Within r2SCAN, Ba3U2O4N3 (Immm) is found to have a theoretical band gap of 0.00 eV. Within HSE06, NiFe5O8 (C2/m) is found to have a theoretical band gap of 0.79 eV. BaWF7 (P21/m) was studied in HSE06, where its theoretical band gap equals 1.89 eV. MgMnIn4S8 (R3m) was studied in HSE06, where its theoretical band gap equals 1.09 eV. Within HSE06, C12H17OP (P21) is found to have a theoretical band gap of 5.04 eV. Within HSE06, LiAgO (I4/mmm) is found to have a theoretical band gap of 2.39 eV. C16H22N4NiO10S2 (P-1) was studied in HSE06, where its theoretical band gap equals 3.70 eV. Within HSE06, KFeS2 (C2/c) is found to have a theoretical band gap of 2.47 eV. Measurements on it find a band gap of 0.35 eV. CsFe2P5O16 (Pc) was studied in r2SCAN+U, where its theoretical band gap equals 2.99 eV. ZnIn3 (R-3m) was studied in r2SCAN, where its theoretical band gap equals 0.00 eV. Within HSE06, ordered Hg0.5Cd0.5Cl (R-3m) is found to have a theoretical band gap of 1.73 eV. Within HSE06, Rb3Ag2ZnF9 (P-3m1) is found to have a theoretical band gap of 0.37 eV. Ni2PtF8 (C2/m) was studied in HSE06, where its theoretical band gap equals 4.18 eV. ordered Mg0.8Zn0.2Au (P4/mmm) was studied in r2SCAN, where its theoretical band gap equals 0.00 eV. Ba6Ga2O (P21/c) was studied in HSE06, where its theoretical band gap equals 0.00 eV. Pb2CeFeO6 (R3) was studied in r2SCAN+U, where its theoretical band gap equals 0.28 eV. Ti8In2Sb (C2/m) was studied in r2SCAN, where its theoretical band gap equals 0.00 eV. Rb2NpBr4Cl2 (C2/m) was studied in HSE06, where its theoretical band gap equals 3.06 eV. Ba2CrTe3 (Pnma) was studied in HSE06, where its theoretical band gap equals 0.27 eV. Cs3V2Br9 (P63/mmc) was studied in HSE06, where its theoretical band gap equals 2.25 eV. Within HSE06, LiInSi (F-43m) is found to have a theoretical band gap of 0.53 eV. LaYSc2In4 (R-3m) was studied in r2SCAN, where its theoretical band gap equals 0.00 eV. Ti5V(PO4)6 (P1) was studied in r2SCAN+U, where its theoretical band gap equals 0.59 eV. Within HSE06, β-potassium hexafluoroaluminate (I4/m) is found to have a theoretical band gap of 8.92 eV.